First-principles data

Crystal & Space group & Functional & Result \\
\hline
Ba$_{2}$AlTaO$_{6}$ (barium aluminum tantalate) & Fm$\bar{3}$m & r2SCAN+D3(BJ)-ATM & static k value 23 \\
HgZn7S4Se4 & P3m1 & PBEsol & reciprocal of the direction-averaged inverse hole effective mass 0.254 m0; Voigt–Reuss–Hill shear modulus 27.94 GPa; VRH-averaged elastic modulus E 73.74 GPa; second-order elastic constant C$_{11}$ 105.4 GPa; second-order elastic constant C$_{12}$ 50.83 GPa \\